First-principles data

Q: What does r2SCAN+rVV10//rev-vdW-DF2 give for the reaction MoHCp(CO)3* → MoHCp(CO)2* + CO* on Mo(110) precovered with 9.1 CO per nm² (periodic surface cell of 1.75 square nanometres) (remark: the same calculation in rev-vdW-DF2 missed its lab check on clean surfaces' barriers; the saddle has no imaginary mode on a rigid slab; any barrier to entering the layer is left out)?
A: The transition-state energy relative to the gas-phase reactant is -4.53 eV.

Task: estimate the RPBE//rev-vdW-DF2 result for adsorbed CH3CHCH2 → adsorbed CH2CHCH2 + adsorbed H on θ-CuAl2(101) with Al/Cu termination.
Answer: transition-state energy relative to the gas-phase reactant 0.93 eV

Q: What does RPBE//rev-vdW-DF2 give for CH3OH(ads) → CH3O(ads) + H(ads) on Rh(211) at a CH2CHCH2 precoverage of 2.8 nm⁻² (periodic surface cell of 1.07 square nanometres) (remark: any barrier to entering the layer is left out)?
A: The transition-state energy relative to the gas-phase reactant is 1.09 eV.

Task: estimate the r2SCAN+rVV10//rev-vdW-DF2 result for the reaction Ru(cymene)(chd)* → Ru(cymene)* + chd* on Ru(10-15) precovered with 5.9 NH per nm² (1.69 nm² cell, chd: 1,3-cyclohexadiene, cymene: p-cymene) (remark: the same calculation in rev-vdW-DF2 missed its lab check on clean surfaces' barriers; the layer rearranges into a higher form than its reference, and a lower one may exist; the search may have missed a lower arrangement of the layer).
Answer: transition-state energy relative to the gas-phase reactant -2.60 eV and difference in gas-referenced transition-state energy between the covered and clean surfaces (covered − clean) 3.26 eV